Simulation summary

Task: estimate the r2SCAN meta-GGA result for Ra2CuScO4 (radium copper scandium oxide) (P4/mmm).
Answer: atomic volume 17.6 Å³ per atom